DFT results

We ran r2SCAN+SOC on Sn substituting for Si in Hf2Si (I4/mcm) (1 in 8) and found that its density of states within about 0.4 eV of the Fermi level is 0.406 states/eV per atom.

We ran r2SCAN+rVV10 on an Ag-on-Cu substitution in Cu$_{2}$NiAsS$_{4}$ (I$\bar{4}$2m, no. 121) (1 in 8) and found that its density of states within about 0.4 eV of the Fermi level is 0.533 states/eV per atom.

We ran GGA-PBEsol on the neutral H interstitial in Sr$_{2}$Ga$_{3}$ (Cmcm, no. 63) (50-atom cell) and found that its density of states within about 0.4 eV of the Fermi level is 0.616 states/eV per atom.

We ran r²SCAN on a neutral vacant Co site in RhCo$_{2}$Ni$_{3}$Al$_{6}$ (P4/mmm, no. 123) (48-atom cell) and found that its density of states within about 0.4 eV of the Fermi level is 0.378 states/eV per atom, its spin polarisation near the Fermi level is 5.12 %, its net spin moment of the cell is 5.851 μB and its largest spin moment on one atom is 0.939 μB.

When a neutral Ir-on-Ti antisite in Ti$_{3}$Nb$_{3}$Ir$_{2}$ (R32, no. 155) (32-atom cell) is calculated with HISS, the density of states within about 0.4 eV of the Fermi level is 0.531 states/eV per atom.

When a neutral vacant Sc site (next to 8 In and 4 Sc) in Sc$_{3}$In$_{2}$Al (P4/mmm, no. 123) (24-atom cell) is calculated with HSE, the density of states within about 0.4 eV of the Fermi level is 0.479 states/eV per atom.

When YHfPt$_{6}$ (P4/mmm, no. 123) is calculated with r2SCAN+SOC, the density of states within about 0.4 eV of the Fermi level is 0.492 states/eV per atom.

We ran r²SCAN on PdAgF$_{6}$ (P$\bar{1}$, no. 2) (remark: doubtful: the average over energy may be far from the value at the Fermi level itself, and can even change the other way) and found that its density of states within about 0.4 eV of the Fermi level is 0.476 states/eV per atom.

When Cu$_{5}$SnAs (P4/mmm, no. 123) is calculated with HSE, the density of states within about 0.4 eV of the Fermi level is 0.206 states/eV per atom.

We ran r2SCAN+SOC on ScTi$_{2}$Al$_{4}$ (I4/mmm, no. 139) and found that its density of states within about 0.4 eV of the Fermi level is 0.826 states/eV per atom.

We ran GGA-PBEsol on a neutral W vacancy (site 2 of 2) in WIr2Rh (Amm2) (32-atom cell) and found that its density of states within about 0.4 eV of the Fermi level is 0.598 states/eV per atom.

When Cu$_{5}$Zn$_{6}$ (Immm, no. 71) is calculated with DFT-LDA, the density of states within about 0.4 eV of the Fermi level is 0.266 states/eV per atom.

We ran HSE on a Si-on-Rh substitution in L12 NbRh$_{3}$ (8.33% Si) and found that its density of states within about 0.4 eV of the Fermi level is 0.321 states/eV per atom.

When a neutral Hf-on-Pt antisite (site 1 of 2) in HfPt$_{4}$Se$_{10}$ (P$\bar{3}$m1, no. 164) (45-atom cell) is calculated with HSE06+D3(BJ), the density of states within about 0.4 eV of the Fermi level is 0.104 states/eV per atom.

When a neutral vacant Br site in CoTeBr (Pmmn, no. 59) (24-atom cell) is calculated with HSE, the density of states within about 0.4 eV of the Fermi level is 0.222 states/eV per atom, the spin polarisation near the Fermi level is -9.86 % and the largest spin moment on one atom is 1.104 μB.

When an I-on-S substitution (site 3 of 8) in NbSn$_{3}$S$_{8}$ (P3m1, no. 156) (1 in 24) is calculated with DFT-LDA, the density of states within about 0.4 eV of the Fermi level is 0.298 states/eV per atom.

We ran HSE12s on a neutral vacant Si site (site 3 of 3) in Zr$_{2}$RhPt$_{3}$Si$_{4}$ (P$\bar{4}$m2, no. 115) (40-atom cell) and found that its density of states within about 0.4 eV of the Fermi level is 0.268 states/eV per atom.

We ran r²SCAN on In substituting for Ga in TiRhPdGa (I-4m2) (1 in 8) and found that its density of states within about 0.4 eV of the Fermi level is 0.520 states/eV per atom.

We ran BLYP on a neutral Lu-on-Ir antisite in pyrochlore iridate Lu$_{2}$Ir$_{2}$O$_{7}$ (44-atom cell) and found that its density of states within about 0.4 eV of the Fermi level is 0.441 states/eV per atom.

When a neutral vacant C site in ZnC (P$\bar{3}$m1, no. 164) (36-atom cell) is calculated with HSE06+D3(BJ) (remark: doubtful), the density of states within about 0.4 eV of the Fermi level is 0.172 states/eV per atom.

We ran r2SCAN+SOC on Sc$_{2}$TeSe (R3m, no. 160) and found that its density of states within about 0.4 eV of the Fermi level is 0.440 states/eV per atom.

When Zr$_{2}$AgSe$_{4}$ (I4$_{1}$/amd, no. 141) is calculated with vdW-DF-C09, the density of states within about 0.4 eV of the Fermi level is 0.456 states/eV per atom.

We ran OFR2 on a Lu-on-Sc substitution in Sc$_{3}$RuGa$_{3}$Ge$_{2}$ (P31m, no. 157) (1 in 9) and found that its density of states within about 0.4 eV of the Fermi level is 0.289 states/eV per atom.

We ran r²SCAN on a Nb-on-Ti substitution (15-fold site) in Mn5Si3-type pentatitanium trisilicide (5% Nb) and found that its density of states within about 0.4 eV of the Fermi level is 0.667 states/eV per atom.